{"compound": "platinum silicide", "space_group": "Pnma", "system": "MnP-type structure, axes b < a < c, in shear on (010) along [100], other stresses relaxed", "method": "GGA-PBEsol", "remark": "in r2SCAN the structure is unstable, or nearly so, even before it's strained", "shear stress based on instantaneous area at a shear strain γ of 21% [GPa]": 6.51, "shear stress based on instantaneous area at a shear strain γ of 24.5% [GPa]": 6.98, "shear stress based on instantaneous area at a shear strain γ of 28% [GPa]": 7.32, "shear stress based on instantaneous area at a shear strain γ of 29.8% [GPa]": 7.38, "shear stress based on instantaneous area at a shear strain γ of 31.5% [GPa]": 7.32, "shear stress based on instantaneous area at a shear strain γ of 32.4% [GPa]": 7.18}
{"compound": "(111)-oriented SrF₂ surface", "system": "reaction Sr* + F* + HBr(g) → SrBr* + HF(g) at a top Sr atom (originally bonded to 7 F), 1.29 nm² cell", "method": "rev-vdW-DF2//r²SCAN+rVV10", "remark": "not checked against measurements", "reaction energy of the ligand's uptake [eV]": -0.19}
{"compound": "elementary step AlH₃Cl(ads) + Cu(ads) → AlH₂Cl(ads) + CuH(ads) on η2-CuAl(001) (Al/Cu termination, axes b < c < a)", "method": "rev-vdW-DF2", "remark": "this method missed its lab check; no saddle was found on the path", "barrier along the proposed path, relative to the separately adsorbed reactants [eV]": 0.43}
{"compound": "molybdenum", "space_group": "Im3̄m", "system": "atomic silicon adsorbed on the (110) surface, unreconstructed, with the step along [1-11], on the vicinal (5 4 -1) surface with terraces 11.5 Å wide, one Si per 8.1 Å of step, with Si in the terrace's middle, bonded to 4 Mo of the terrace", "method": "GGA-PBEsol", "remark": "converged only to about 0.04 eV", "work function minus that of the bare surface [eV]": 0.05}
{"compound": "non-crystalline In-Ga oxide of metal composition In:Ga = 1:2", "system": "O atom (bonded to 4 In; 2.98 Å from the defect) at an O vacancy holding one H (charge +1; as H on metal; the missing O was bonded to 2 In and 2 Ga; nearest metals Ga at 1.9 Å, In at 2.1 Å, In at 2.3 Å, Ga at 2.5 Å and Ga at 3.7 Å)", "method": "r²SCAN", "remark": "such values missed their lab check; a learned potential made the glass; the structure isn't a minimum in HSE06", "¹⁷O quadrupolar coupling constant C_Q [MHz]": -2.98, "EFG asymmetry parameter η": 0.49}
{"compound": "non-crystalline Ga-Zn oxide of metal composition Ga:Zn = 1:5", "system": "Zn atom (bonded to 4 O; 3.67 Å from the defect) (the higher in coupling of 2 such) at an O vacancy (charge +2; the missing O was bonded to 2 Ga and 1 Zn; nearest metals Ga at 1.9 Å, Zn at 2.2 Å, Zn at 3.3 Å, Zn at 3.5 Å and Zn at 3.5 Å)", "method": "r²SCAN", "remark": "such values missed their lab check; a learned potential made the glass; includes a lasting rearrangement of the glass", "electric quadrupole interaction constant C_Q(⁶⁷Zn) [MHz]": 19.5, "EFG asymmetry parameter η": 0.83}
{"compound": "a Si dangling bond (backed by three C) near the interface of SiO2 on 4H-SiC(11-20)", "system": "0.8 Å into the 4H-SiC from interface 1, total charge 0, reaction: Si-H + HF → Si-F + H2", "method": "HSE06 + transition-state theory with a kT/h prefactor", "remark": "one path at one site in one model; an end point may not be fully relaxed; not checked against measurements", "log10 of the forward rate constant (s⁻¹) from the ZPE-corrected barrier at 125 °C": -11.5, "log10 of the forward rate constant (s⁻¹) from the ZPE-corrected barrier at 400 °C": -1.3, "log10 of the ZPE-corrected reverse rate constant in s⁻¹ at 125 °C": -4.4, "log10 of the ZPE-corrected reverse rate constant in s⁻¹ at 400 °C": 2.9}
{"compound": "(Ca, Hf)-codoped w-GaN with Ca on 8.33% and Hf on 8.33% of cation sites", "system": "(0001) film at +2% biaxial strain, one quasi-random Ga40Ca4Hf4N48 cell, uniform polarization reversal through the layered hexagonal structure", "method": "r²SCAN+rVV10", "transition-state volume per cation [Å³]": 23.10, "transition-state c/a ratio": 1.448, "calculated bandgap (at the transition state) [eV]": 1.74}
{"compound": "magnesium adatom on gold (111)", "method": "r²SCAN+rVV10", "remark": "this method missed its lab check on metal adatoms", "energy of adsorption from the free atom (negative for stable adsorption) [eV]": -2.214}
{"compound": "a single Co adatom on Ta(110) under 1.5% of biaxial tension", "method": "r²SCAN+rVV10", "remark": "functionals disagree on its spin", "adatom–Ta bond length (shortest) at the lowest-barrier diffusion transition state [Å]": 2.41, "height above the topmost atom of the clean surface at the saddle point of the lowest-barrier hop [Å]": 1.85, "Bader charge at the saddle point for the most favorable hop [e]": -0.47, "abs(μ_spin) on the adatom (Hirshfeld, easiest-hop saddle) [μB]": 1.85}
{"compound": "alpha-Al2O3", "space_group": "R-3c", "system": "Ru on Al's site, charge +2, spin 3/2, about C3 symmetry, nucleus: Al with 6 O at 1.82 to 2.05 Å, 3.6 Å from the atom with the most spin, mean of 3 alike", "method": "PBEsol on HSE06 geometries", "aluminum-27 nuclear quadrupole coupling eQV_zz/h [MHz]": 3.83, "net unpaired spin inside the atomic Voronoi polyhedron [electrons]": 0.005}
{"compound": "interstitial Si near the interface of HfO2/SiO2 on Si(001)", "system": "1.7 Å into the amorphous SiO2 from interface 2, the first interface of SiO2 with HfO2, bonded to 2 O at charge +2, bonded to 3 O + 1 Si at charge 0", "method": "TASK", "remark": "one site in one model; includes a wider rearrangement of the stack; the defect moves or rebonds away from this site; not converged with the cell's size; the same calculation in HSE06 missed its lab check", "effective Hubbard correlation energy U of the defect at charge +1 [eV]": -0.71}
{"compound": "thermal ALD of NiSi on Ni/Si-terminated NiSi(010) (axes b < a < c) from Ni(acac)2, then SiH3CH3", "system": "doses: 10 Pa for 2 s then 100 Pa for 10 s, with 5 s purges, acac: acetylacetonate", "method": "a mean-field microkinetic model on rev-vdW-DF2 (worse than guessing on published processes)", "remark": "this model missed its lab check; the precursor already loosens a ligand as it lands; the model has no sink for the precursor's carbon, so any that stays limits growth; saturation is unsure, as dense layers rebuild the surface; no growth of NiSi, with solid SiO2 favoured; that may be false, as this functional puts deposition too far uphill", "net Ni gain per ALD cycle at a substrate temperature of 400 °C [atoms/nm²]": 0.00, "net Si gain per ALD cycle at a substrate temperature of 400 °C [atoms/nm²]": 0.00}
{"compound": "Si", "space_group": "Fd-3m", "system": "interstitial Pd at the perfect screw dislocation, Burgers vector 1/2⟨110⟩, line along ⟨110⟩, core structure: glide set, reconstructed with a double period, one defect per 15.4 Å of line", "method": "r²SCAN", "remark": "this method missed its lab check", "defect–dislocation interaction energy, attraction counted as positive, Fermi energy 0.21 eV above the valence band edge [eV]": 1.14, "defect–dislocation interaction energy, attraction counted as positive, Fermi energy 0.57 eV above the valence band edge [eV]": 1.14}
{"compound": "bilayer of BiTeCl (Te-Bi-Cl from the bottom) sliding from AbC AbC to AbC BcA stacking", "system": "sites lettered from the bottom, anions in capitals", "method": "DFT-LDA", "remark": "not checked against measurements; the LDA lacks long-range dispersion", "layer–layer binding energy Eb in the AbC AbC stacking [meV/Å^2]": 9.51}
{"compound": "TiN(111) where the next N layer is entirely NH", "system": "reaction N-H* + TiF4 → N-TiF3* + HF (first ligand exchange), 0.93 nm² cell", "method": "RPBE//r²SCAN+rVV10", "remark": "not checked against measurements", "reaction energy with both reactants and products at infinite separation [eV]": 0.34, "reaction energy ΔE, separated reactants → adsorbed products (before desorption) [eV]": 0.42, "desorption energy E_des (gaseous product) [eV]": -0.08}
{"compound": "gas-phase ion-pair formation e⁻ + BMe2Ph → BMe2⁺ + Ph⁻ + e⁻", "method": "CCSD(T)//ωB97X-D3(BJ)", "remark": "not checked against measurements", "thermochemical reaction threshold ΔE(0 K) [eV]": 9.96}
{"compound": "pristine Al(111)", "system": "ordered monolayer of the sulfonic acid C6H6O3S (R-SO3H → RSO3* + ½ H2, R = phenyl), 4.15 molecules per nm², 2 per cell", "method": "BEEF-vdW on rev-vdW-DF2 geometries", "remark": "not checked against measurements; a thicker slab binds a little more weakly", "grafting energy per molecule from the vapour onto the ungrafted surface (favourable when negative) [eV]": -1.97}
{"compound": "C-type scandium oxide", "system": "complex formed by a Sc vacancy defect and a N substitutional on O (Vac_Sc–N_O), charge -3, C1 symmetry", "method": "r²SCAN", "remark": "the defect has a further local mode, which wasn't calculated", "mean N–Sc distance (defect N to 3 Sc neighbours) [Å]": 2.095, "net spin magnetic moment [μB]": 1}
{"compound": "Ta(CH₃O)₄(NH₂)(ads) → Ta(CH₃O)₄(ads) + NH₂(ads) on ε-TaN(101̄1) (N termination)", "method": "harmonic transition-state theory on RPBE//rev-vdW-DF2", "remark": "a bond is so stretched that an adsorbate may be little more than its pieces", "log10(k1/s⁻¹), forward step, T = 200 °C": 7.1, "log10(k1/s⁻¹), forward step, T = 300 °C": 8.2, "log10(k1/s⁻¹), forward step, T = 400 °C": 9.0}
{"compound": "HCOO adsorbed on Ru(0001) precovered with 11.8 F per nm²", "system": "1.02 nm² cell", "method": "optB88-vdW//rev-vdW-DF2", "remark": "the same calculation in rev-vdW-DF2 missed its lab check on clean surfaces", "formation energy w.r.t. H₂O(g) + CH₄(g) + H₂(g) [eV]": 1.56, "adsorption energy penalty vs. the clean surface (positive = weaker binding) [eV]": 1.03}
{"compound": "a-InGaZnO (In:Ga:Zn = 3:2:1)", "system": "In atom (bonded to 6 O at 2.12 to 2.26 Å), defect-free, quenched sample 4", "method": "LAK on r²SCAN geometries", "remark": "such values missed their lab check, which had only other elements; a learned potential made the glass", "¹¹⁵In quadrupolar coupling constant C_Q [MHz]": 195}
{"compound": "wurtzite aluminum nitride", "space_group": "P6₃mc", "system": "complex formed by a N vacancy defect and a Ge substitutional on Al (Vac_N–Ge_Al), net spin 1 μB at charge -1 and 0 μB at charge -2, in a metastable form at charge -2", "method": "HSE06 + one-dimensional multiphonon theory", "remark": "one charge is never the lowest (negative U); other routes probably dominate; depends on where the coupling is taken; such values missed their lab check badly, and real capture can be far faster", "direct multiphonon electron capture cross-section at room temperature, charge state -1 [cm²]": 6.5e-20, "direct multiphonon electron capture cross-section at 150 K, charge state -1 [cm²]": 8e-21, "direct multiphonon electron capture cross-section at 450 K, charge state -1 [cm²]": 1.8e-19, "electron capture coefficient Cn at room temperature by direct multiphonon capture, initial charge state -1 [cm³/s]": 1.4e-12, "thermal activation energy of σn near 300 K, electron capture at q = -1 [eV]": 0.07}
{"compound": "ordered InAs₀.₂₅P₀.₇₅", "space_group": "P4̄3m", "system": "Ar interstitial defect (Arᵢ), an ordered alloy, with the pure elements as reservoirs", "method": "HSE", "remark": "a lower state may be missing; not checked against measurements", "formation energy ΔEf with the Fermi level at the center of the bandgap [eV]": 3.91, "equilibrium charge state for a mid-gap Fermi level [e]": 0.00, "defect formation energy ΔHD,q (q = +2, EF = EV) [eV]": 3.33, "defect formation energy ΔHD,q (q = 0, EF = EV) [eV]": 3.91}
{"compound": "Nb-substituted cubic SrTiO₃ (Pm-3m) ([Nb] = 2.1×10²¹ cm⁻³, 12.5% of Ti sites)", "system": "periodic array of neutral dopants, at the undoped r2SCAN lattice, no spin-orbit coupling", "method": "TASK on r²SCAN geometries", "remark": "not checked against measurements; forms that distort the whole host were lower", "band velocity at the Fermi surface normalized to the undoped band's (corrected for the dopant array's band folding)": 1.06, "Fermi-surface spectral weight of the unfolded band [%]": 97, "Nb contribution to the band at the Fermi level [%]": 11, "site-projected band weight at the Fermi surface (replaced atom, before doping) [%]": 12}
{"compound": "the aqueous cleavage of the Si-O bond of Si(CH3)F2-OSiH3 (a cluster model of a low-k organosilicate) by water", "system": "3 further explicit waters, in pure water, associative path", "method": "DLPNO-CCSD(T)/CBS//B3LYP-D4 plus ωB97M-V/SMD solvation", "remark": "this method missed its lab check", "largest free energy barrier at 25 °C measured from the reactants or any preceding minimum [kJ mol⁻¹]": 86.1, "log10 of the Eyring rate constant per bond (s⁻¹) in pure water at 25 °C": -2.3}
{"compound": "non-crystalline In-Ga oxide of metal composition In:Ga = 2:1", "system": "O atom (bonded to 4 In; 3.08 Å from the defect) at interstitial H (charge +1; as a hydroxyl; nearest metals In at 2.3 Å, In at 2.5 Å, In at 2.8 Å, In at 2.8 Å and In at 2.8 Å)", "method": "r²SCAN", "remark": "such values missed their lab check; a learned potential made the glass", "¹⁷O quadrupolar coupling constant C_Q [MHz]": 1.29, "EFG asymmetry parameter η": 0.63}
{"compound": "dimolybdenum carbide", "space_group": "Pbcn", "system": "vacancy-mediated migration of Zn, on Mo's site, paired with a vacancy of Mo, axes a < c < b", "method": "r²SCAN", "remark": "this method missed its lab check", "activation energy of diffusion at a fixed vacancy concentration [eV]": 2.50}
{"compound": "Q³ α-cristobalite SiO₂(101) surface (4.9 SiOH nm⁻²)", "system": "band of the N-N stretch of NH2 bonded to N and Ru (mixed with the wag of NH2 bonded to N and Ru; one mode per cell) at the reacting site after the step O-Ru(EtCp)* + N2H4 → O-Ru(NHNH2)* + EtCpH (earlier: Ru(EtCp)(dmpd) binds at O-H and loses dmpd as Hdmpd; dmpd = 2,4-dimethylpentadienyl), 1.6 nm² cell", "method": "r²SCAN+rVV10", "remark": "such values missed their lab check in r2SCAN+rVV10; the product may have lower forms", "harmonic vibrational frequency [cm⁻¹]": 945}
{"compound": "reactant complex for gas-phase abstraction from YCl₃ by CH₃ to give YCl₂ and CH₃Cl", "system": "doublet", "method": "ωB97X-D3(BJ)", "Y–Cl distance (bond broken in the reaction) [Å]": 2.44, "Mayer bond index of the Y-Cl bond that the reaction cleaves": 1.00, "C–Cl distance (bond formed in the reaction) [Å]": 3.78, "C–Cl Mayer BO (bond made in the reaction)": 0.00}
{"compound": "bixbyite indium oxide", "system": "complex formed by a Sn substitutional on In and a C substitutional on O (Sn_In–C_O), charge 0, spin 1/2, on the In site with 6 O at a mean 2.18 Å, about C1 symmetry, nucleus: O with 1 Sn at 2.16 Å and 3 In at 2.16 to 2.29 Å, 2.88 Å from the atom with the most spin", "method": "DD-PBE0 on HSE06 geometries", "isotropic ¹⁷O hyperfine constant A_iso [MHz]": -27.0, "axial component of the ¹⁷O hyperfine tensor, (A∥ − A_iso)/2 [MHz]": -9.06, "oxygen-17 quadrupole coupling constant (QCC) [MHz]": 1.82, "net unpaired spin inside the atomic Voronoi polyhedron [electrons]": 0.052}
{"compound": "pristine Co(0001)", "system": "surface Co atom (bonded to 9 Co, and to Cl of the adsorbate; 0.1 Å above the adsorbate-free surface's top heavy atom; one of 6 alike) beside the adsorbed product of the step TiCl3* → TiCl2* + Cl* (earlier: TiCl4 dissociates at its bond to Cl), coverage 1.19 per nm²", "method": "PBEsol ΔSCF on r²SCAN+rVV10 geometries", "remark": "its lab check passed, but had no case like this; the product may have lower forms; about the mean of a spin-split line", "Co 2p3/2 binding energy shift relative to the substrate peak [eV]": -0.20}